DFT results

PBEsol+DMFT gives a neutral Pt vacancy defect (site 1 of 4) in CoPt₄Ni₃Si₈ in #6 (supercell of 32 atoms) a largest long-lived d-shell local moment in the paramagnetic state of 0.107 μ_B and a maximum equal-time d-shell moment of 1.329 μ_B.